Simulation summary

Calculations on a self-supporting (100)-cut sheet of orthorhombic HfO2 (polar space group Pmn2_1, No. 31) made up of 8 layers of cations (top and bottom surfaces each with 3 H2O added per 39 Å², Miller indices of the 3.4 × 5.1 × 3.8 Å cell) with one-shot HSE06 on r2SCAN+rVV10 orbitals and geometries (remark: not checked against measurements; sensitive to the arrangement of H; the k-mesh can miss a band edge) yield an E_vac − E_VBM averaged over both surfaces of 6.82 eV, an Eea averaged over the two sides of 1.08 eV and a computed energy band gap (counting any surface states) of 5.7 eV.
With r2SCAN+rVV10, we obtain for the band of the bend of CH bonded to two C and Hf (mixed with the C-C stretch of CH bonded to two C and Hf; the highest in wavenumber of 6 such; 2 modes per cell) at the reacting site after the step O-H* + HfCp(NMe2)3 → O-Hf(C5H5)(NMe2)2* + HNMe2 on hydroxylated (101) face of α-cristobalite SiO2 with 4.9 OH nm⁻² present as single silanols (slab model with a cell area of 1.6 nm²) (remark: the product may have lower forms) a contribution of the assigned motion to the band of 55 %.